Calculated properties

cyclo[C(CH3)(SiCl3)CHCHCHCH] adsorbed on Sc/Si-terminated ScSi(010) (axes c < a < b) | rev-vdW-DF2 (remark: this method missed its lab check on binding energies; some starts fell apart, so it may be short-lived) | harmonic free energy of adsorption at 10 Pa (200 °C): -0.08 eV | harmonic free energy of adsorption at 10 Pa (300 °C): 0.21 eV | harmonic free energy of adsorption at 10 Pa (400 °C): 0.50 eV